Calculated properties

isolated neutral O–Na atom pair, lowest electronic state found, head-on collision, vs. center-of-mass energy by scalar-relativistic Hartree-Fock (remark: not checked against measurements) => distance of closest approach r0 at E = 1000 eV 0.293 Å, distance of closest approach r0 at E = 3000 eV 0.1642 Å
an isolated pair of neutral Sc and Pd atoms, lowest electronic state found, head-on collision, by centre-of-mass energy by scalar-relativistic PBE0 (remark: not checked against measurements) => distance of closest approach r0 at E = 1 eV 1.685 Å, distance of closest approach r0 at E = 3 eV 1.608 Å, distance of closest approach r0 at E = 10 eV 1.456 Å, distance of closest approach r0 at E = 30 eV 1.266 Å, distance of closest approach r0 at E = 100 eV 1.023 Å, distance of closest approach r0 at E = 300 eV 0.806 Å
an isolated pair of neutral Sc and Tc atoms, lowest electronic state found, head-on collision, by centre-of-mass energy by scalar-relativistic PBE0 (remark: not checked against measurements) => distance of closest approach r0 at E = 1000 eV 0.578 Å, distance of closest approach r0 at E = 3000 eV 0.3972 Å
isolated neutral B–Zn atom pair, lowest electronic state found, head-on collision, vs. center-of-mass energy by scalar-relativistic CCSD(T) (remark: not checked against measurements) => distance of closest approach r0 at E = 1 eV 1.700 Å, distance of closest approach r0 at E = 3 eV 1.512 Å, distance of closest approach r0 at E = 10 eV 1.232 Å, distance of closest approach r0 at E = 30 eV 0.966 Å, distance of closest approach r0 at E = 100 eV 0.705 Å, distance of closest approach r0 at E = 300 eV 0.517 Å
isolated neutral Se–Pb atom pair, lowest electronic state found, head-on collision, vs. center-of-mass energy by scalar-relativistic ωB97M-V (remark: not checked against measurements) => distance of closest approach r0 at E = 300 eV 0.953 Å, distance of closest approach r0 at E = 1000 eV 0.707 Å, distance of closest approach r0 at E = 3000 eV 0.516 Å
isolated neutral Li–Zr atom pair, lowest electronic state found, head-on collision, vs. center-of-mass energy by scalar-relativistic Hartree-Fock (remark: not checked against measurements) => distance of closest approach r0 at E = 1000 eV 0.3112 Å, distance of closest approach r0 at E = 3000 eV 0.1784 Å
isolated neutral Si–La atom pair, lowest electronic state found, head-on collision, vs. center-of-mass energy by scalar-relativistic MP2 (remark: not checked against measurements; less sure, as one determinant describes the pair poorly) => distance of closest approach r0 at E = 1 eV 1.907 Å, distance of closest approach r0 at E = 3 eV 1.819 Å, distance of closest approach r0 at E = 10 eV 1.643 Å, distance of closest approach r0 at E = 30 eV 1.413 Å
isolated neutral Kr–Tc atom pair, lowest electronic state found, head-on collision, vs. center-of-mass energy by scalar-relativistic CCSD(T) (remark: not checked against measurements; less sure, as one determinant describes the pair poorly) => distance of closest approach r0 at E = 3 eV 2.091 Å
an isolated pair of neutral Zr and Mo atoms, lowest electronic state found, head-on collision, by centre-of-mass energy by scalar-relativistic PBE0 (remark: not checked against measurements) => distance of closest approach r0 at E = 1 eV 1.693 Å, distance of closest approach r0 at E = 3 eV 1.633 Å, distance of closest approach r0 at E = 10 eV 1.507 Å, distance of closest approach r0 at E = 30 eV 1.341 Å, distance of closest approach r0 at E = 100 eV 1.119 Å, distance of closest approach r0 at E = 300 eV 0.903 Å
isolated neutral Ca–Xe atom pair, lowest electronic state found, head-on collision, vs. center-of-mass energy by scalar-relativistic MP2 (remark: not checked against measurements) => distance of closest approach r0 at E = 1000 eV 0.611 Å, distance of closest approach r0 at E = 3000 eV 0.4193 Å
isolated neutral Se–Ru atom pair, lowest electronic state found, head-on collision, vs. center-of-mass energy by scalar-relativistic ωB97M-V (remark: not checked against measurements) => distance of closest approach r0 at E = 1000 eV 0.632 Å, distance of closest approach r0 at E = 3000 eV 0.4571 Å
isolated neutral Mg–Re atom pair, lowest electronic state found, head-on collision, vs. center-of-mass energy by scalar-relativistic LDA (remark: not checked against measurements) => distance of closest approach r0 at E = 300 eV 0.766 Å, distance of closest approach r0 at E = 1000 eV 0.542 Å, distance of closest approach r0 at E = 3000 eV 0.375 Å
isolated neutral Cs–Ir atom pair, lowest electronic state found, head-on collision, vs. center-of-mass energy by scalar-relativistic MP2 (remark: not checked against measurements; lacks spin-orbit coupling, which matters here) => distance of closest approach r0 at E = 1 eV 1.923 Å, distance of closest approach r0 at E = 3 eV 1.853 Å, distance of closest approach r0 at E = 10 eV 1.706 Å, distance of closest approach r0 at E = 30 eV 1.515 Å, distance of closest approach r0 at E = 100 eV 1.264 Å
isolated neutral Si–Ir atom pair, lowest electronic state found, head-on collision, vs. center-of-mass energy by scalar-relativistic Hartree-Fock (remark: not checked against measurements; lacks spin-orbit coupling, which matters here) => distance of closest approach r0 at E = 1 eV 1.764 Å, distance of closest approach r0 at E = 3 eV 1.675 Å, distance of closest approach r0 at E = 10 eV 1.503 Å, distance of closest approach r0 at E = 30 eV 1.293 Å, distance of closest approach r0 at E = 100 eV 1.041 Å, distance of closest approach r0 at E = 300 eV 0.806 Å
isolated neutral Al–Ir atom pair, lowest electronic state found, head-on collision, vs. center-of-mass energy by scalar-relativistic CCSD(T) (remark: not checked against measurements) => distance of closest approach r0 at E = 300 eV 0.793 Å
isolated neutral B–Tc atom pair, lowest electronic state found, head-on collision, vs. center-of-mass energy by scalar-relativistic CCSD(T) (remark: not checked against measurements) => distance of closest approach r0 at E = 1000 eV 0.3799 Å, distance of closest approach r0 at E = 3000 eV 0.2384 Å
isolated neutral Se–Pt atom pair, lowest electronic state found, head-on collision, vs. center-of-mass energy by scalar-relativistic LDA (remark: not checked against measurements) => distance of closest approach r0 at E = 300 eV 0.924 Å, distance of closest approach r0 at E = 1000 eV 0.685 Å, distance of closest approach r0 at E = 3000 eV 0.506 Å
isolated neutral Mo–Rh atom pair, lowest electronic state found, head-on collision, vs. center-of-mass energy by scalar-relativistic Hartree-Fock (remark: not checked against measurements) => distance of closest approach r0 at E = 10 eV 1.645 Å, distance of closest approach r0 at E = 30 eV 1.380 Å, distance of closest approach r0 at E = 100 eV 1.129 Å, distance of closest approach r0 at E = 300 eV 0.910 Å, distance of closest approach r0 at E = 1000 eV 0.685 Å, distance of closest approach r0 at E = 3000 eV 0.4848 Å
isolated neutral Cl–Cd atom pair, lowest electronic state found, head-on collision, vs. center-of-mass energy by scalar-relativistic LDA (remark: not checked against measurements) => distance of closest approach r0 at E = 1000 eV 0.571 Å, distance of closest approach r0 at E = 3000 eV 0.3879 Å
isolated neutral Fe–Pb atom pair, lowest electronic state found, head-on collision, vs. center-of-mass energy by scalar-relativistic r2SCAN (remark: not checked against measurements; lacks spin-orbit coupling, which matters here) => distance of closest approach r0 at E = 1 eV 1.955 Å, distance of closest approach r0 at E = 3 eV 1.857 Å, distance of closest approach r0 at E = 10 eV 1.660 Å, distance of closest approach r0 at E = 30 eV 1.429 Å, distance of closest approach r0 at E = 100 eV 1.150 Å
an isolated pair of neutral N and Ga atoms, lowest electronic state found, head-on collision, by centre-of-mass energy by scalar-relativistic LDA (remark: not checked against measurements) => distance of closest approach r0 at E = 1000 eV 0.3788 Å, distance of closest approach r0 at E = 3000 eV 0.2352 Å
isolated neutral Co–Nb atom pair, lowest electronic state found, head-on collision, vs. center-of-mass energy by scalar-relativistic CCSD(T) (remark: not checked against measurements) => distance of closest approach r0 at E = 100 eV 0.996 Å, distance of closest approach r0 at E = 300 eV 0.796 Å, distance of closest approach r0 at E = 1000 eV 0.598 Å, distance of closest approach r0 at E = 3000 eV 0.4174 Å
isolated neutral He–I atom pair, lowest electronic state found, head-on collision, vs. center-of-mass energy by scalar-relativistic CCSD(T) (remark: not checked against measurements) => distance of closest approach r0 at E = 1000 eV 0.2901 Å, distance of closest approach r0 at E = 3000 eV 0.1662 Å
an isolated pair of neutral Br and Ba atoms, lowest electronic state found, head-on collision, by centre-of-mass energy by scalar-relativistic CCSD(T) (remark: not checked against measurements; a point of its curve is missing; less sure, as one determinant describes the pair poorly) => distance of closest approach r0 at E = 1000 eV 0.692 Å
an isolated pair of neutral Ag and Pt atoms, lowest electronic state found, head-on collision, by centre-of-mass energy by scalar-relativistic LDA (remark: not checked against measurements; lacks spin-orbit coupling, which matters here) => distance of closest approach r0 at E = 1 eV 1.907 Å, distance of closest approach r0 at E = 3 eV 1.835 Å, distance of closest approach r0 at E = 10 eV 1.681 Å, distance of closest approach r0 at E = 30 eV 1.481 Å, distance of closest approach r0 at E = 100 eV 1.225 Å
isolated neutral F–In atom pair, lowest electronic state found, head-on collision, vs. center-of-mass energy by scalar-relativistic CCSD(T) (remark: not checked against measurements) => distance of closest approach r0 at E = 1000 eV 0.4802 Å, distance of closest approach r0 at E = 3000 eV 0.3128 Å
isolated neutral V–Kr atom pair, lowest electronic state found, head-on collision, vs. center-of-mass energy by scalar-relativistic MP2 (remark: not checked against measurements) => distance of closest approach r0 at E = 1 eV 2.201 Å, distance of closest approach r0 at E = 3 eV 1.947 Å, distance of closest approach r0 at E = 10 eV 1.641 Å, distance of closest approach r0 at E = 30 eV 1.355 Å, distance of closest approach r0 at E = 100 eV 1.054 Å, distance of closest approach r0 at E = 300 eV 0.806 Å
isolated neutral Li–Be atom pair, lowest electronic state found, head-on collision, vs. center-of-mass energy by scalar-relativistic MP2 (remark: not checked against measurements) => distance of closest approach r0 at E = 1 eV 1.797 Å, distance of closest approach r0 at E = 3 eV 1.448 Å, distance of closest approach r0 at E = 10 eV 0.949 Å, distance of closest approach r0 at E = 30 eV 0.626 Å, distance of closest approach r0 at E = 100 eV 0.3986 Å, distance of closest approach r0 at E = 300 eV 0.2316 Å
isolated neutral Sn–Ir atom pair, lowest electronic state found, head-on collision, vs. center-of-mass energy by scalar-relativistic r2SCAN (remark: not checked against measurements; lacks spin-orbit coupling, which matters here) => distance of closest approach r0 at E = 1 eV 1.899 Å, distance of closest approach r0 at E = 3 eV 1.843 Å, distance of closest approach r0 at E = 10 eV 1.705 Å, distance of closest approach r0 at E = 30 eV 1.509 Å, distance of closest approach r0 at E = 100 eV 1.250 Å, distance of closest approach r0 at E = 300 eV 1.001 Å
isolated neutral Sr–Pd atom pair, lowest electronic state found, head-on collision, vs. center-of-mass energy by scalar-relativistic CCSD(T) (remark: not checked against measurements) => distance of closest approach r0 at E = 1 eV 1.873 Å, distance of closest approach r0 at E = 3 eV 1.778 Å, distance of closest approach r0 at E = 10 eV 1.602 Å, distance of closest approach r0 at E = 30 eV 1.391 Å, distance of closest approach r0 at E = 100 eV 1.136 Å, distance of closest approach r0 at E = 300 eV 0.911 Å
isolated neutral S–Pd atom pair, lowest electronic state found, head-on collision, vs. center-of-mass energy by scalar-relativistic CCSD(T) (remark: not checked against measurements) => distance of closest approach r0 at E = 1 eV 1.657 Å, distance of closest approach r0 at E = 3 eV 1.586 Å, distance of closest approach r0 at E = 10 eV 1.439 Å, distance of closest approach r0 at E = 30 eV 1.244 Å, distance of closest approach r0 at E = 100 eV 1.004 Å, distance of closest approach r0 at E = 300 eV 0.790 Å
isolated neutral Xe–Ta atom pair, lowest electronic state found, head-on collision, vs. center-of-mass energy by scalar-relativistic ωB97M-V (remark: not checked against measurements; lacks spin-orbit coupling, which matters here) => distance of closest approach r0 at E = 1 eV 2.531 Å, distance of closest approach r0 at E = 3 eV 2.235 Å, distance of closest approach r0 at E = 10 eV 1.916 Å, distance of closest approach r0 at E = 30 eV 1.617 Å, distance of closest approach r0 at E = 100 eV 1.292 Å